First-principles data

tantalum ruthenium carbide (Ta$_{2}$Ru$_{6}$C) (#225) | DFT-r2SCAN | number of 5d electrons per tantalum atom in filled states 3.7 | mean energy of the filled tantalum 5d states measured from the Fermi level -2.83 eV | number of 4d electrons per ruthenium atom in filled states 7.1 | mean energy of the filled ruthenium 4d states measured from the Fermi level -2.75 eV | number of 2p electrons per carbon atom in filled states 3.1 | mean energy of the filled carbon 2p states measured from the Fermi level -6.07 eV
C$_{26}$H$_{18}$Br$_{2}$Cl$_{2}$CuN$_{4}$O$_{6}$S$_{2}$ (#2) | r2SCAN+rVV10 | number of 4p electrons per bromine atom in filled states 5.0 | band center ε_4p − E$_{VBM}$ of occupied Br states -2.87 eV | number of 3p electrons per chlorine atom in filled states 5.1 | band center ε_3p − E$_{VBM}$ of occupied Cl states -3.43 eV
Sr3Mg2In7 (R-3m) | DFT-r2SCAN | number of 5s electrons per indium atom in filled states 1.3 | mean energy of the filled indium 5s states measured from the Fermi level -5.47 eV | number of 5p electrons per indium atom in filled states 2.6 | mean energy of the filled indium 5p states measured from the Fermi level -2.66 eV
AuCu3-type PuPb$_{3}$ | DFT-r2SCAN | number of 6p electrons per lead atom in filled states 2.2 | mean energy of the filled lead 6p states measured from the Fermi level -2.46 eV
PtSi$_{3}$P$_{2}$ (#1) | DFT-r2SCAN | number of 5d electrons per platinum atom in filled states 8.8 | band center ε_5d − E$_{VBM}$ of occupied Pt states -4.54 eV | number of 3p electrons per silicon atom in filled states 2.6 | band center ε_3p − E$_{VBM}$ of occupied Si states -4.26 eV | number of 3p electrons per phosphorus atom in filled states 3.6 | band center ε_3p − E$_{VBM}$ of occupied P states -4.30 eV
La2YMg9 (R-3m) | DFT-r2SCAN | number of 5d electrons per lanthanum atom in filled states 2.9 | mean energy of the filled lanthanum 5d states measured from the Fermi level -1.10 eV | number of 4f electrons per lanthanum atom in filled states 0.1 | mean energy of the filled lanthanum 4f states measured from the Fermi level -0.64 eV | number of 4d electrons per yttrium atom in filled states 2.4 | mean energy of the filled yttrium 4d states measured from the Fermi level -1.06 eV
Cu-Zr-Ga compound Cu$_{2}$ZrGa (#225) | DFT-r2SCAN | number of 4p electrons per gallium atom in filled states 2.8 | mean energy of the filled gallium 4p states measured from the Fermi level -3.62 eV
europium zinc chloride (EuZnCl$_{4}$) (#88) | r2SCAN+rVV10 | number of 3p electrons per chlorine atom in filled states 5.5 | band center ε_3p − E$_{VBM}$ of occupied Cl states -5.32 eV